First-principles data

| compound | system | functional | remark | result |
|---|---|---|---|---|
| isolated neutral N–Te atom pair | lowest potential curve found, separated-atom asymptote set to zero | scalar-relativistic CCSD(T) | not checked against measurements | interatomic potential energy U(r) at r = 0.45 Å 1036.2 eV; interatomic potential energy U(r) at r = 0.5 Å 769.6 eV; interatomic potential energy U(r) at r = 0.6 Å 437.4 eV; interatomic potential energy U(r) at r = 0.7 Å 261.0 eV; interatomic potential energy U(r) at r = 0.8 Å 163.2 eV; interatomic potential energy U(r) at r = 0.9 Å 105.0 eV |
| SiH(NMe2)3 adsorbed on β-Si3N4(0001) with 6.0 NH2 and 6.0 NH per nm² | molecularly adsorbed at 0.67 per nm² | r2SCAN+rVV10 | - | length of the shortest N-H···N H-bond, measured from the surface H atom to the acceptor 2.24 Å; largest Si-H bond length change upon adsorption 0.013 Å |